First-principles data

compound	space group	functional	result
SrPtPoO6	#149	r²SCAN shifted to the HSE06 gap	calculated onset above band gap 0.42 eV; onset of direct absorption at 10 per μm 2.74 eV; direct absorption at 589 nm 0.00 per μm; efficiency of an ideal solar cell 0.5 μm thick by direct absorption 6.8 %
Bi2CdO6	#150	DFT (r2SCAN)	mean Bader charge (Bi) 2.61 e; mean Bader charge (Cd) 1.42 e; mean Bader charge (O) -1.11 e
La2CuGa4Al3	#115	DFT (r2SCAN)	interband ε2 (0.5 eV) 76; interband ε2 (0.75 eV) 48; interband ε2 (1 eV) 42; interband ε2 (1.25 eV) 36; interband ε2 (1.5 eV) 32; interband ε2 (2 eV) 31
La2ZnTe	#63	r²SCAN+rVV10	states at the Fermi level per eV per atom of its element (La 5d) 0.85; states at the Fermi level per eV per atom of its element (La 4f) 0.11; states at the Fermi level per eV per atom of its element (Zn 3d) 0.009; states at the Fermi level per eV per atom of its element (Te 5s) 0.008; states at the Fermi level per eV per atom of its element (Te 5p) 0.078